DFT results

formula & symmetry & case & functional & result & observed \\
\hline
orthorhombic potassium phosphide K₄P₃ & Cmcm & - & PBE+D3(BJ) & density of states within about 0.4 eV of the Fermi level 0.264 states/eV per atom & - \\
In2GaAlS6 & P-6m2 & at 1 GPa & PET-OMat-S+D3(BJ) (machine-learned potential) & volume 20.5 Å³/atom & - \\
wurtzite AlAs & P63mc & - & DFT (PBEsol) & formation energy -0.43 eV/atom & AlAs (F-43m): formation enthalpy = -116.3 kJ/mol (298.15 K) \\
fluorite-type cobalt disilicide & - & -2.25% biaxial (111) strain at constant perpendicular cell length & PET-OMAD-S (machine-learned potential) & lowest optical phonon at the zone centre (negative if imaginary) 355.8 cm⁻¹ & - \\